Computed values

an α-In2Se3-type monolayer of In2Se3, at +2% biaxial strain, in a form with sixfold metals and the middle anion moved towards a lower metal, on the polar form's lattice; r2SCAN+rVV10 (remark: not checked against measurements); total-energy difference E − E(polar): 56.38 meV per 5-atom cell
Ga₂S₃ analogue of monolayer α-In₂Se₃, at -2% biaxial strain, in a form with sixfold metals and the middle anion centred (AbCaB), on the polar form's lattice; GGA-PBEsol (remark: not checked against measurements); total-energy difference E − E(polar): 251.19 meV per 5-atom cell